We ran HSE12 on a (101) slab of CoAu<sub>5</sub> (~11 Å thick ({331} of the parent cubic lattice), outermost Au replaced by Ni) and found that its density of states within about 0.2 eV of the Fermi level is 0.237 states/eV per atom, its spin polarisation near the Fermi level is -5.41 % and its largest spin moment on one atom is 2.501 μB.
When tetragonal Sc<sub>4</sub>TiSb<sub>5</sub> (100) (#139) (film 8.1 angstroms in thickness) is calculated with vdW-DF2, the density of states within about 0.2 eV of the Fermi level is 0.584 states/eV per atom.
We ran LDA on trigonal Al<sub>4</sub>N<sub>2</sub>PAs (#156) and found that its density of states within about 0.2 eV of the Fermi level is 0.048 states/eV per atom.
When rhombohedral LuBiO<sub>2</sub> (11-20) (#166) (film 5.1 angstroms in thickness) is calculated with PBEsol, the density of states within about 0.2 eV of the Fermi level is 0.108 states/eV per atom.